| compound | space group | system | theory | remark | directional harmonic mean hole mass ⟨1/m_h*⟩⁻¹ [m_0] |
|---|---|---|---|---|---|
| MoO2Br2 | Cc | two-dimensional structure, 2-layer | vdW-DF2 | doubtful | 1.259 |